Simulation summary

The reaction GaCl3(g) → GaCl2* + Cl* (dissociative adsorption; GaCl2 goes to the Si rest atom and Cl to the Si adatom) at an adatom and the nearest rest atom (bare Si and bare Si) on clean Si(111)-2×2 with adatoms (1.54 nm² cell) was studied in HSE06-D3(BJ)//r2SCAN+rVV10 (remark: not checked against measurements), where its adsorption energy before reaction (negative if bound) equals -2.37 eV and its reaction energy (from the separated reactants to the product) equals -2.82 eV.